DFT results

## rutile GeO₂, N(O)–N(O) center, charge +2, atom: N with 1 N at 1.24 Å and 1 Ge at 1.82 Å, part of the defect
r2SCAN ΔSCF results
remark: such values missed their lab check
initial-state term of ΔE_B(N 1s) (reference: N on the O site, defect charge -1): 5.24 eV